| compound | space group | system | functional | remark | substitution energy [eV] |
|---|---|---|---|---|---|
| wurtzite gallium nitride | P63mc | substitutional Pb impurity at the Ga site, 1 in every 18 substituted | PBE | doubtful: it includes the strain energy of another functional's geometry | 4.34 |
| NbMoSe4 | P-6m2 | W substituting for Mo, 1 in 4 | r2SCAN+D3(BJ) | - | 0.40 |